Task: estimate the HSE06 result for ordered Ta0.6Nb0.4C (space group Immm, no. 71) (+1.5% biaxial strain in the (010) plane).
Answer: theoretical band-gap energy 0.00 eV

Task: estimate the r2SCAN result for KCd2F5 (space group Immm).
Answer: formation energy from the elements -2.60 eV per atom

Q: What does PBEsol give for Co5 Pd4 (space group I4/mmm, no. 139) (no spin)?
A: The mean atomic volume is 12.1 Å³ per atom.

Task: estimate the r2SCAN result for Hf1 P2 Rh2 (space group P-3m1, no. 164) (on the lattice of HfCo2P2).
Answer: theoretical band-gap energy 0.00 eV

Task: estimate the PET-OMat-S (machine-learned potential) result for C8 Mo1 Nb4 Si3 (space group P3m1, no. 156).
Answer: K0 187 GPa

Task: estimate the PBEsol result for ScNi3Ga2 (space group P63/mmc) (-3% uniaxial strain along [0001], other dimensions held).
Answer: theoretical band-gap energy 0.00 eV

Task: estimate the HSE06 result for Ag2ZnSiS4 (space group Pc) (at 3 GPa).
Answer: longest Zn bond length in the first coordination shell 2.341 angstrom and change in cell volume -4.241 %

Task: estimate the SCAN result for hexagonal TaSi2 (+1.5% biaxial strain in the (0001) plane).
Answer: density of electronic states g(E) within roughly 0.2 eV on either side of the Fermi level 0.326 states/eV per atom

Q: What does r²SCAN+D3(BJ) give for C1 S2 (space group Pbcn, no. 60)?
A: The mean atomic volume is 26.4 Å³ per atom.

Q: What does DSH give for ScBN2 (space group R3m)?
A: The theoretical min. direct gap is 4.314 eV.

Q: What does r²SCAN+D3(BJ) give for C6H22N2O6P2 (space group P21/c, no. 14)?
A: The lattice parameter a is 4.891 angstrom, the b-axis lattice constant is 8.748 angstrom, the c-axis lattice parameter is 14.93 angstrom, the crystal density is 1.519 g/cc, the average nearest-neighbor distance ⟨dNN⟩ is 1.148 angstrom and the lattice parameter β (conventional cell) is 106.5 °.

Q: What does HSE06 give for Ge3 Se2 Sn1 Te2 (space group P4mm, no. 99) (-1.6% uniaxial strain along [110])?
A: The theoretical min. direct gap is 0.555 eV, the strain energy is 3.338 meV per atom and the applied uniaxial stress (σ > 0 for tension) is -2.526 GPa.